[OFR2] ordered CuAl0.5Ga0.5Te2 (No. 5) (remark: doubtful: it includes the strain energy of another functional's geometry): mixing enthalpy with respect to I-42d CuGaTe2 and I-42d CuAlTe2 = 0.708 meV/atom